r2SCAN meta-GGA predicts that MgCdO2 [R3m] (+3.6% biaxial strain in the (0001) plane, other dimensions held) has a ΔE vs. the undeformed cell of 24.16 meV per atom and an average in-plane normal stress (+ tensile, − compressive) of 7.396 GPa. r2SCAN meta-GGA gives AlSc5YN7 [R3m] (-3% uniaxial strain along [1-100], other dimensions held) a ΔE vs. the undeformed cell of 13.83 meV per atom and a longitudinal stress in uniaxial tension (+) or compression (−) of -13.35 GPa. DFT-LDA gives Na2HgSiS4 [I-42m] (-4.5% uniaxial strain along [110]) a ΔE vs. the undeformed cell of 10.21 meV per atom and a longitudinal stress in uniaxial tension (+) or compression (−) of -3.018 GPa. rev-vdW-DF2 predicts that In2SeS [Cm] (+1% uniaxial strain along [010]) has a ΔE vs. the undeformed cell of 0.404 meV per atom and a longitudinal stress in uniaxial tension (+) or compression (−) of 0.516 GPa. DFT-LDA gives AuScGe [F-43m] (+1.6% uniaxial strain along [111]) a ΔE vs. the undeformed cell of 2.456 meV per atom and a longitudinal stress in uniaxial tension (+) or compression (−) of 2.566 GPa. r2SCAN meta-GGA predicts that PbCO2Cl [C2/m] (+2% biaxial strain in the (010) plane, other dimensions held) has a ΔE vs. the undeformed cell of 2.890 meV per atom and an average in-plane normal stress (+ tensile, − compressive) of 1.234 GPa. rVV10 gives ZrSe2I2 [C2/m] (+1% biaxial strain in the (001) plane) a ΔE vs. the undeformed cell of 1.307 meV per atom and an average in-plane normal stress (+ tensile, − compressive) of 0.628 GPa. r2SCAN meta-GGA predicts that hcp gold (+0.5% uniaxial strain along [11-20]) (remark: doubtful: the k-mesh, or the interpolation on it, may be too coarse) has a ΔE vs. the undeformed cell of 0.210 meV per atom and a longitudinal stress in uniaxial tension (+) or compression (−) of 0.706 GPa. DFT (PBEsol) predicts that rhombohedral AlBiO3 (+6.75% shear strain between [1-100] and [11-20]) has a ΔE vs. the undeformed cell of 14.58 meV per atom and a shear stress σs of 6.285 GPa. rev-vdW-DF2 predicts that CdI2-type stannic selenide (+1.5% biaxial strain in the (0001) plane) has a ΔE vs. the undeformed cell of 3.622 meV per atom and an average in-plane normal stress (+ tensile, − compressive) of 1.441 GPa. DFT (PBEsol) gives ordered KSe0.5S0.5 [P63mc] (+1.5% biaxial strain in the (0001) plane) a ΔE vs. the undeformed cell of 2.048 meV per atom and an average in-plane normal stress (+ tensile, − compressive) of 0.689 GPa. PET-MAD-S 1.6 (machine-learned potential) predicts that Zn2MgSrGe2 [P-3m1] (-0.8% biaxial strain in the (0001) plane) has a ΔE vs. the undeformed cell of 1.136 meV per atom and an average in-plane normal stress (+ tensile, − compressive) of -1.120 GPa. rigid-ion Morse (force field) gives barium aluminum oxide (BaAl2O4) [C2] (-3.6% uniaxial strain along [001], other dimensions held) (remark: doubtful) a ΔE vs. the undeformed cell of 5.800 meV per atom and a longitudinal stress in uniaxial tension (+) or compression (−) of -2.164 GPa. PET-OMat-S (machine-learned potential) gives CsCl-type MnNi (-1.6% uniaxial strain along [110]) a ΔE vs. the undeformed cell of 1.064 meV per atom and a longitudinal stress in uniaxial tension (+) or compression (−) of -1.551 GPa. GFN1-xTB (tight binding) predicts that GeSi5 [Imm2] (+2% uniaxial strain along [001]) has a ΔE vs. the undeformed cell of 2.432 meV per atom and a longitudinal stress in uniaxial tension (+) or compression (−) of 1.768 GPa. r2SCAN+D4 predicts that Ca4N2ClI [R-3m] (-2.4% biaxial strain in the (11-20) plane) has a ΔE vs. the undeformed cell of 10.24 meV per atom and an average in-plane normal stress (+ tensile, − compressive) of -3.441 GPa.